First-principles data

Q: What does PET-OMat-S (machine-learned potential) give for SnCrCuS₄ (Imma) (under +4.5% shear between [100] and [001])?
A: The strain energy per atom is 5.783 meV/atom and the σ_shear is 2.108 GPa.

Task: estimate the MACE-MPA-0 (machine-learned potential) result for PdCoFe₆ (Amm2) (under +2.25% shear between [100] and [010]).
Answer: strain energy per atom 2.379 meV/atom and σ_shear 2.741 GPa

Q: What does LDA give for a two-dimensional structure of MoTe₂ (biaxially strained in plane by -1%)?
A: The strain energy per atom is 2.645 meV/atom and the average in-plane stress (tensile positive) is -1.216 N/m.

Task: estimate the GFN1-xTB (tight binding) result for Al₃PAs₂ (P3m1) ((0001) in-plane biaxial strain of -1.2%).
Answer: strain energy per atom 2.817 meV/atom and average in-plane stress (tensile positive) -1.783 GPa

Q: What does PET-MAD-S 1.6 (machine-learned potential) give for AlNi (R-3m) (+4.5% biaxial strain in the (0001) plane, other dimensions held)?
A: The strain energy per atom is 39.63 meV/atom and the average in-plane stress (tensile positive) is 10.21 GPa.

Task: estimate the PBE result for a two-dimensional structure of ordered InSe₀.₅S₀.₅ (εxx = +4.8%, other strain components zero, x ∥ shortest lattice vector).
Answer: strain energy per atom 11.08 meV/atom and in-plane uniaxial stress (+ tensile, − compressive) 2.280 N/m

Task: estimate the PBEsol result for RuFeS4 (P2/m) (+1% biaxial strain in the (010) plane).
Answer: strain energy per atom 2.919 meV/atom and average in-plane stress (tensile positive) 3.439 GPa

Q: What does PET-MAD-S 1.6 (machine-learned potential) give for Zr₂CN (P4/mmm) (uniaxial strain ∥ [100]: +2.25%)?
A: The strain energy per atom is 6.500 meV/atom and the uniaxial stress (+ tensile, − compressive) is 7.439 GPa.